With HSE06, we obtain for rhombohedral CaCe(BO3)2 in R-3 a computed least direct gap of 3.65 eV and a computed band gap with spin-orbit coupling of 3.56 eV. With HSE06, we obtain for C14H11Cl3N4O2 in P-1 a computed least direct gap of 4.31 eV and a computed band gap with spin-orbit coupling of 4.25 eV. Calculations on monoclinic Tl2CuF8 in C2/m with HSE06 yield a computed least direct gap of 2.67 eV and a computed band gap with spin-orbit coupling of 2.24 eV. With HSE06, we obtain for monoclinic Rb2GeOSeS in C2/m a computed least direct gap of 3.67 eV and a computed band gap with spin-orbit coupling of 3.57 eV. Calculations on triclinic C12H11N3O3 in P-1 with HSE06 yield a computed least direct gap of 3.59 eV and a computed band gap with spin-orbit coupling of 3.50 eV. Calculations on monoclinic Al2Si2O7 in C2/m with HSE06 yield a computed least direct gap of 7.30 eV and a computed band gap with spin-orbit coupling of 7.30 eV. Calculations on orthorhombic Li2CrTiO4 in Pnma with HSE06 yield a computed least direct gap of 1.87 eV. Calculations on YAgO2 in Pnma with r2SCAN yield a computed least direct gap of 2.09 eV. Calculations on cubic Na6FeBr2Cl6 in Fm-3m with r2SCAN+U+rVV10 yield a computed least direct gap of 3.30 eV. Experimentally, BeSe (F-43m) has a band gap of 4.2 eV. Experimentally, BeSe (zincblende, F-43m) has a smallest direct gap of 5.5 eV (direct gap at zone centre). With HSE06, we obtain for BeSe in P63/mmc a computed least direct gap of 3.27 eV and a computed band gap with spin-orbit coupling of 1.04 eV. Calculations on CsTlAg2F6 in R3 with HSE06 yield a computed least direct gap of 2.50 eV, a computed band gap with spin-orbit coupling of 2.45 eV and a computed least direct gap with spin-orbit coupling of 2.46 eV. With HSE06, we obtain for tetragonal LaTaS4 in I4_1/amd a computed least direct gap of 2.56 eV, a computed band gap with spin-orbit coupling of 2.49 eV and a computed least direct gap with spin-orbit coupling of 2.57 eV.